With r2SCAN, we obtain for TiNi4Pt (F-43m) a log moment slope with log volume of 2.52 and a hydrostatic bulk modulus of 225 GPa.
Calculations on Ru₃Ta₂Ti (P4/mmm) with r2SCAN yield a log moment slope with log volume of 18.7 and a hydrostatic bulk modulus of 250 GPa.
With r2SCAN, we obtain for Ca₈In₂Sn (C2/m) a log moment slope with log volume of 1.61 and a hydrostatic bulk modulus of 26.9 GPa.
Calculations on Hf4CoNiAs2 (Pm) with r2SCAN yield a log moment slope with log volume of 4.95 and a hydrostatic bulk modulus of 155 GPa.
With r2SCAN, we obtain for CGe₂Mn₂ScY (Cm) a log moment slope with log volume of 1.28 and a hydrostatic bulk modulus of 97.9 GPa.
With r2SCAN, we obtain for CoPd₂ (Immm) a log moment slope with log volume of -0.04 and a hydrostatic bulk modulus of 173 GPa.
Calculations on B₆Co₁₂Nd (R-3m) with r2SCAN (remark: 4f moments left out) yield a log moment slope with log volume of 1.61 and a hydrostatic bulk modulus of 216 GPa.
Calculations on Ag₅Cu₃F₁₂ (P-62m) with r2SCAN yield a log moment slope with log volume of 0.03 and a hydrostatic bulk modulus of 73.3 GPa.
With r2SCAN+rVV10, we obtain for MoSe₁₀Ta₄ (Cm) a log moment slope with log volume of 0.47 and a hydrostatic bulk modulus of 37.5 GPa.
With r2SCAN, we obtain for Al₆CrFe₅ (Cmmm) a log moment slope with log volume of 1.32 and a hydrostatic bulk modulus of 121 GPa.
With r2SCAN+rVV10, we obtain for Er6MnTe2 (P-62m) (remark: 4f moments left out) a log moment slope with log volume of 0.58 and a hydrostatic bulk modulus of 61.4 GPa.
With r2SCAN, we obtain for Ti6MoCo5 (Immm) a log moment slope with log volume of 2.64 and a hydrostatic bulk modulus of 159 GPa.
With r2SCAN+U, we obtain for brownmillerite AlCa₂MnO₅ a log moment slope with log volume of 0.17 and a hydrostatic bulk modulus of 141 GPa.
Calculations on CoPd (P4/mmm) with r2SCAN yield a log moment slope with log volume of 0.25 and a hydrostatic bulk modulus of 190 GPa.
Calculations on Ba₄Ir₃O₁₀ (Cmce) with r2SCAN yield a log moment slope with log volume of 0.17 and a hydrostatic bulk modulus of 108 GPa.
With r2SCAN, we obtain for Co₃GeNb₂ (P6₃/mmc) a log moment slope with log volume of 0.71 and a hydrostatic bulk modulus of 197 GPa.
Calculations on Cr₂F₈Mo (C2/m) with r2SCAN+U yield a log moment slope with log volume of 0.07 and a hydrostatic bulk modulus of 72.6 GPa.
Calculations on cobalt(II) telluride (P6₃/mmc) with r2SCAN yield a log moment slope with log volume of 1.24 and a hydrostatic bulk modulus of 80.7 GPa.
Calculations on Co₈Hf₃Mn (R3m) with r2SCAN yield a log moment slope with log volume of 1.09 and a hydrostatic bulk modulus of 179 GPa.
Calculations on tau-boride B₆Co₂₁Ti₂ with r2SCAN yield a log moment slope with log volume of 1.95 and a hydrostatic bulk modulus of 224 GPa.
With r2SCAN, we obtain for Mg2MnTaN4 (P2/m) a log moment slope with log volume of 0.83 and a hydrostatic bulk modulus of 184 GPa.
With r2SCAN, we obtain for Co₃W (I4/mmm) a log moment slope with log volume of 2.72 and a hydrostatic bulk modulus of 269 GPa.
With r2SCAN+rVV10, we obtain for EuRbS₂ (R-3m) a log moment slope with log volume of 0.12 and a hydrostatic bulk modulus of 40.9 GPa.
With r2SCAN, we obtain for NiSi₃V₁₂ (Pmmm) a log moment slope with log volume of 11.3 and a hydrostatic bulk modulus of 206 GPa.